C4H12BKO12Sr [P1] / r²SCAN+rVV10 / energy above hull: 69 meV/atom / cohesive energy: 4.66 eV/atom / density: 2.30 g/cm³
BaO6 [C2/c, No. 15] / GGA-PBEsol / strongest infrared line: 1210 cm-1 / strongest infrared line's intensity: 1650 km/mol / total infrared intensity: 3227 km/mol / highest polar longitudinal frequency: 1253 cm-1
Ta3P6TeO24 [R3] / r²SCAN / mean phonon frequency: 479 cm-1 / Debye temperature of the mean phonon frequency: 918 K / widest phonon gap: 285 cm-1 / zero point energy: 89.0 meV/atom / isochoric specific heat at 298 K: 0.450 J/(g K)
FeSi4P4 [P1] / r²SCAN (remark: signs depend on the cell's orientation) / Pockels coefficient (r63): 0.14 pm/V / Pockels coefficient (r52): 0.12 pm/V / Pockels coefficient (r21): 0.11 pm/V / Pockels coefficient (r43): 0.10 pm/V / Pockels coefficient (r62): -0.02 pm/V / Pockels coefficient (r53): -0.01 pm/V
Sn5Ir6B2 [P-62m, No. 189], negative charge carriers (e⁻) / r²SCAN+SOC (remark: The undoped crystal's own electrons and holes change the coefficient by 10 μV/K or more up to 10²¹ per cm³ at 300 K, up to 10²¹ at 600 K and up to 10²¹ at 900 K, and the second set's often at heavier doping and lower temperature too. Those values, of which some even have their sign reversed, hang on the overlap, and on giving electrons and holes the same relaxation time. r2SCAN can close a real gap. HSE06 gives these bands no gap) / Seebeck coefficient at 900 K (doping 1e+18 per cm³): 6 μV/K / Seebeck coefficient at 900 K (doping 1e+19 per cm³): 6 μV/K / Seebeck coefficient at 900 K (doping 1e+20 per cm³): 5 μV/K / Seebeck coefficient at 900 K (doping 1e+21 per cm³): 3 μV/K
Mn2PrSi2 [I4/mmm, No. 139] / r²SCAN / rms displacement along one axis at 0 K (Pr): 0.034 Å / rms displacement along one axis at 0 K (Mn): 0.044 Å / rms displacement along one axis at 0 K (Si): 0.049 Å
SnMnAg2Te4 [I-42m, No. 121] / r²SCAN+rVV10 / calculated band gap: 0.3 eV
Ag3CoF6 [P21/c] / r²SCAN+U and HSE06 / electronic permittivity: 3.13 / ionic permittivity: 5.91 / refractive index: 1.77 / birefringence: 0.061 / reflectance below the gap: 0.077 / electronic polarisability: 13.5 Å³ per formula unit
ZnEuAsF [P4/nmm, No. 129] / r²SCAN (remark: without LO-TO splitting) / highest zone-center phonon frequency: 289 cm⁻¹
HgMgS2 [R3m, No. 160], at 300 K / r²SCAN / median speed (heat carriers along the worst direction): 1.5 km/s / median lifetime (heat carriers along the worst direction): 60 ps
CoTiP [Pnma, No. 62] / r²SCAN+SOC (remark: The undoped crystal's own electrons and holes change the coefficient by 10 μV/K or more up to 10²¹ per cm³ at 300 K, up to 10²¹ at 600 K and up to 10²¹ at 900 K, and the second set's often at heavier doping and lower temperature too. Those values, of which some even have their sign reversed, hang on the overlap, and on giving electrons and holes the same relaxation time. r2SCAN can close a real gap. HSE06 gives these bands no gap) / undoped conductivity over relaxation time (c, 300 K): 23 ×10¹⁸ per Ω m s / undoped conductivity over relaxation time (c, 600 K): 32 ×10¹⁸ per Ω m s / undoped conductivity over relaxation time (c, 900 K): 39 ×10¹⁸ per Ω m s
LaB2C2 [P4/mbm, No. 127] / r²SCAN+SOC (remark: The undoped crystal's own electrons and holes change the coefficient by 10 μV/K or more up to 10²¹ per cm³ at 300 K, up to 10²¹ at 600 K and up to 10²¹ at 900 K, and the second set's often at heavier doping and lower temperature too. Those values, of which some even have their sign reversed, hang on the overlap, and on giving electrons and holes the same relaxation time. r2SCAN can close a real gap) / undoped conductivity over relaxation time (300 K): 450 ×10¹⁸ per Ω m s / undoped conductivity over relaxation time (600 K): 450 ×10¹⁸ per Ω m s / undoped conductivity over relaxation time (900 K): 450 ×10¹⁸ per Ω m s
aluminium thiophosphate [P-42c, No. 112], at 600 K / r²SCAN+rVV10 / lattice thermal conductivity: 2.3 W/(m K) / isotopically pure lattice thermal conductivity: 2.3 W/(m K) / lattice thermal conductivity in 100 nm grains: 2.1 W/(m K) / lattice thermal diffusivity: 1.4 mm²/s / isochoric heat capacity: 1.63 MJ/(m³ K) / heat capacity weighted anharmonic linewidth percent of frequency: 5.0
W3Mo [P2/m] / r²SCAN / superconducting temperature at other mu star (0.10): 0.00 K / superconducting temperature at other mu star (0.16): 0.00 K
MgCa2As2 [Cmc21, No. 36] / r²SCAN+SOC / undoped Seebeck coefficient (900 K): -403 μV/K
Ga2AuAgTe4 [I-4, No. 82] / HSE06+SOC / undoped conductivity over relaxation time (a, 300 K): 7.6e-06 ×10¹⁸ per Ω m s / undoped conductivity over relaxation time (a, 600 K): 0.0070 ×10¹⁸ per Ω m s / undoped conductivity over relaxation time (a, 900 K): 0.087 ×10¹⁸ per Ω m s / undoped conductivity over relaxation time (c, 300 K): 1e-05 ×10¹⁸ per Ω m s / undoped conductivity over relaxation time (c, 600 K): 0.0082 ×10¹⁸ per Ω m s / undoped conductivity over relaxation time (c, 900 K): 0.099 ×10¹⁸ per Ω m s
Y4C3 [I-43d, No. 220] / r²SCAN / isochoric specific heat at 298 K: 0.380 J/(g K)
Zn2SiO4 [R-3] / r²SCAN / electronic permittivity: 2.97 / ionic permittivity: 3.90 / refractive index: 1.72 / birefringence: 0.030 / reflectance below the gap: 0.071 / electronic polarisability: 8.23 Å³ per formula unit [measured: refractive index 1.691 (willemite, at 589 nm), size of the birefringence 0.02 (rhombohedral)]
RuBa2H6 [Fm-3m, No. 225], negative charge carriers (e⁻) / HSE06+SOC / highest power factor over relaxation time (300 K): 32 ×10¹⁰ W/(m K² s) / highest power factor over relaxation time (600 K): 57 ×10¹⁰ W/(m K² s) / highest power factor over relaxation time (900 K): 75 ×10¹⁰ W/(m K² s)
Cr2TiO4 [I41/amd], at 600 K / r²SCAN+U / median free path (heat carriers): 5.5 nm / median speed (heat carriers): 3.1 km/s / median lifetime (heat carriers): 1.8 ps
CoMgTeO6 [P-31c, No. 163], at 300 K / r²SCAN+U / frequency below which heat is carried (50%): 86 cm-1 / frequency below which heat is carried (90%): 185 cm-1
thortveitite (scandium pyrosilicate) / r²SCAN (remark: without LO-TO splitting) / highest zone-center phonon frequency: 1159 cm⁻¹
chromium phosphorus tetrasulfide [P-1, No. 2], at 300 K / r²SCAN+rVV10 / median free path (heat carriers): 37 nm / median speed (heat carriers): 2.9 km/s / median lifetime (heat carriers): 12 ps
HfYF7 [P21, No. 4] / r²SCAN / static dielectric constant: 7